Simulation summary

HSE12s run on monoclinic Ir₃Ru₃V₂ (Pm, no. 6) finished: DOS within ~0.4 eV of EF = 0.724 states/eV per atom
hybrid DFT (HSE06) run on EuPt2Si2 (Fmmm), neutral Si-on-Pt antisite, 30-atom cell finished: DOS within ~0.4 eV of EF = 0.376 states/eV per atom, total spin moment ms of the cell = 0.001 μ_B, largest local spin magnetic moment μ_spin = 6.888 μ_B
DFT (LDA) run on monoclinic Sc₃SiTe₂ (C2/m, no. 12), point defect Se_Te (site 2 of 3), 1 out of 12 finished: DOS within ~0.4 eV of EF = 0.420 states/eV per atom
DFT-PBEsol run on monoclinic ZnSc₄S₂ (P2₁/m, no. 11) finished: DOS within ~0.4 eV of EF = 0.666 states/eV per atom
HSE12 run on hexagonal BiAgYb (P6₃mc, no. 186) (remark: doubtful) finished: DOS within ~0.4 eV of EF = 0.033 states/eV per atom
hybrid DFT (HSE06) run on Sn5SiGe6 (P1), Ga substituting for Sn (next to 3 Ge and 1 Sn), 1 in 10 finished: DOS within ~0.4 eV of EF = 0.134 states/eV per atom
rMS-RPBEl run on tetragonal AlCu₂Pt (P4/mmm, no. 123), neutral point defect Cu_Pt, 32-atom supercell finished: DOS within ~0.4 eV of EF = 0.364 states/eV per atom
hybrid DFT (HSE06) run on Cu2C3S3 (P-1), Sb substituting for C (site 1 of 3), 1 in 12 finished: DOS within ~0.4 eV of EF = 0.184 states/eV per atom
DFT (LDA) run on trigonal GaZnCuY₃Mg₃ (P3, no. 143), neutral point defect Vac_Mg, 27-atom supercell finished: DOS within ~0.4 eV of EF = 0.802 states/eV per atom
r²SCAN+SOC run on tetragonal YB₄ (P4/mbm, no. 127) finished: DOS within ~0.4 eV of EF = 0.111 states/eV per atom
SCAN+rVV10 run on cubic TlAgFr₂I₆ (Fm3̄m, no. 225), point defect Mg_Tl, 1 out of 4 (remark: doubtful) finished: DOS within ~0.4 eV of EF = 0.537 states/eV per atom
r²SCAN+rVV10 run on CuAl2-type Cr₂B, point defect Mo_Cr, 1 out of 16 finished: DOS within ~0.4 eV of EF = 0.743 states/eV per atom
HSE03 run on orthorhombic GaAu (Pnma, no. 62) finished: DOS within ~0.4 eV of EF = 0.246 states/eV per atom
vdW-DF2 run on tetragonal SnAlAu₂Ba (P4/nmm, no. 129) finished: DOS within ~0.4 eV of EF = 0.494 states/eV per atom
DFT (LDA) run on tetragonal GaCo₂Zr₅ (I4/mcm, no. 140), point defect Cd_Ga, 1 out of 4 finished: DOS within ~0.4 eV of EF = 1.224 states/eV per atom
DFT (LDA) run on hexagonal Ir₃Mo (P6₃/mmc, no. 194), point defect Y_Ir, 1 out of 18 finished: DOS within ~0.4 eV of EF = 0.733 states/eV per atom
r²SCAN+D3(BJ)-ATM run on trigonal VHf₅C₂N₄ (P3m1, no. 156), neutral point defect N_C (next to 3 Hf and 3 V), 48-atom supercell (remark: doubtful: the cells may differ in a second way, such as a distortion that only some of them made, so their differences needn't come from the stated change) finished: DOS within ~0.4 eV of EF = 0.273 states/eV per atom
DFT (r2SCAN) run on orthorhombic Ga₄Zn₃PdSr₂ (C222, no. 21), point defect Sn_Zn (5-fold site), 1 out of 9 finished: DOS within ~0.4 eV of EF = 0.407 states/eV per atom
DFT (r2SCAN) run on orthorhombic Mo₅WNb₆ (Immm, no. 71) finished: DOS within ~0.4 eV of EF = 0.669 states/eV per atom
DFT-PBEsol run on rhombohedral Mg₇Ba₆ (R3̄m, no. 166) finished: DOS within ~0.4 eV of EF = 1.050 states/eV per atom
hybrid DFT (HSE06) run on ZrNi3Ge2Si2 (Pm), neutral Ni-on-Zr antisite, 32-atom cell finished: DOS within ~0.4 eV of EF = 0.354 states/eV per atom
DFT-PBEsol run on monoclinic AgMg₂Ca₃ (C2/m, no. 12), neutral point defect Ag_Mg (next to 4 Ag, 8 Ca and 2 Mg), 36-atom supercell finished: DOS within ~0.4 eV of EF = 0.774 states/eV per atom
SOGGA run on rhombohedral Fe₃CrTa₂ (R3̄m, no. 166) finished: DOS within ~0.4 eV of EF = 1.283 states/eV per atom, DOS spin polarization near EF = -9.88 %, largest local spin magnetic moment μ_spin = 0.491 μ_B
DFT (r2SCAN) run on tetragonal Ir₃Ru (P4/mmm, no. 123), neutral point defect Vac_Ru, 32-atom supercell finished: DOS within ~0.4 eV of EF = 0.929 states/eV per atom